Simulation summary

calcium copper oxide (CaCu₂O₃) (Pmmn, No. 59), Zr incorporated on the Ca sublattice, 1 of 8 replaced; DFT-LDA; density of states within about 0.4 eV of the Fermi level: 0.308 states/eV per atom